DFT results

Calculations on CsMg₂Zn₂As₃ (Pmmm, No. 47) with DFT-r2SCAN yield a unit-cell parameter a of 4.211 angstrom, a lattice constant b of 4.412 angstrom, a lattice constant c of 10.80 angstrom, a crystal density of 4.445 g/cc and an average distance from each atom to its closest neighbor of 2.714 angstrom. With DFT-PBEsol, we obtain for Ta₄PtCu₃Al₄ (Amm2, No. 38) (at 10 GPa) a mean density of states in a window of roughly ±0.4 eV centred on E_F of 0.597 states/eV per atom. With PET-OMat-S (machine-learned potential), we obtain for Ta₂Cr₃Ru (R3̄m, No. 166) a bulk modulus K of 226 GPa. With r2SCAN+D3(BJ), we obtain for Hf₄SnS₆Se₄ (P3m1, No. 156) (at 0.5 GPa) a volume per atom of 23.2 Å³/atom. Calculations on C₆H₂₃N₃NiO₇Se (P1̄, No. 2) with B3LYP yield a maximum spin magnetic moment on a single atom of 1.672 μB. Calculations on InGaAl₁₀N₁₀As₂ (P1, No. 1) (+3% uniaxial strain along [100], other dimensions held) with MACE-MPA-0 (machine-learned potential) yield an energy difference ΔE with respect to the unstrained lattice of 8.422 meV/atom and an axial stress under uniaxial loading (tensile positive) of 6.912 GPa. With PET-OMAD-S (machine-learned potential), we obtain for Cd₃Zn₂Te₅ (I4̄m2, No. 119) a c44 of 23.70 GPa, a Poisson's ratio (Voigt–Reuss–Hill average) of 0.321, a polycrystalline longitudinal sound velocity of 3.357 km/s, a speed of sound (shear waves, polycrystal) of 1.723 km/s and an elastic-constant Debye temperature T_D of 181.6 K. With r2SCAN+rVV10, we obtain for a sheet of ZrSnS₂Se₂ (-1% biaxial strain in its plane) (remark: doubtful) an ionisation energy of 6.36 eV. Calculations on Ce₂FeNiN (P4/mmm, No. 123) with DFT-HSE06 yield a mean density of states in a window of roughly ±0.2 eV centred on E_F of 0.887 states/eV per atom, a c11 of 195.4 GPa, a c12 of 88.51 GPa, a c13 of 97.45 GPa, a c33 of 340.6 GPa and a c44 of -1.87 GPa. With r2SCAN+rVV10, we obtain for SrScNi₂Ga₂ (P3̄m1, No. 164) (on the lattice of SrScPt2Ga2) a calculated energy gap of 0.00 eV. Calculations on NiAgB2Br8 (P-3m1) with DFT-r2SCAN yield a crystal density of 4.305 g/cc, an average distance from each atom to its closest neighbor of 2.152 angstrom, a unit-cell parameter a of 6.902 angstrom, a lattice constant c of 7.737 angstrom and an average distance from the Br site to its first coordination shell of 2.039 angstrom. With PET-MAD-S 1.6 (machine-learned potential), we obtain for HfTa₂AlC₄ (P1, No. 1) (P1 order with 58% unlike pairs) a bulk modulus K of 252 GPa. With DFT-PBEsol, we obtain for MgZnMo₂O₈ (P2, No. 3) (+2.25% shear strain between [010] and [001]) a calculated energy gap of 2.38 eV. Calculations on PdNiAu₆ (I4/mmm, No. 139) with EAM (force field) yield a volume per atom of 16.0 Å³/atom. With DFT-PBEsol, we obtain for K₂LiScBr₆ (I4/m, No. 87) (remark: doubtful) an electron band mass of 2.39 m₀. Calculations on Sn₃Pb₃STe₅ (Cm, No. 8) with DFT-PBEsol yield a ΔH_f of -0.34 eV/atom.